Simulation summary

PBEsol run on AlBN2 (P3m1) finished: formation energy per atom = -1.01 eV atom⁻¹
WC run on rhombohedral BiRuSc2O6 (R3), at 5 GPa finished: D(E) averaged from about 0.2 eV below to about 0.2 eV above E_F = 0.433 states/eV per atom, spin polarization near the Fermi level = -93.48 %, largest single-site spin moment (m_max) = 0.735 μB